Task: estimate the r2SCAN result for Y<sub>2</sub>MnPdC in P4/mmm, #123.
Answer: shear modulus 57.8 GPa, Young's modulus 145 GPa, Poisson ratio 0.26, density 6.23 g/cm³, hydrostatic bulk modulus 100 GPa and universal anisotropy index 0.63

Q: What does r2SCAN give for La<sub>2</sub>Zn<sub>7</sub>In in P-4m2, #115?
A: The resistivity times mean free path along worst axis is 19.0 ×10⁻¹⁶ Ω m².